DFT results

r²SCAN gives a neutral Si vacancy in α-SrSiO3 (C2/c) (Si-rich) an E_form of 11.78 eV.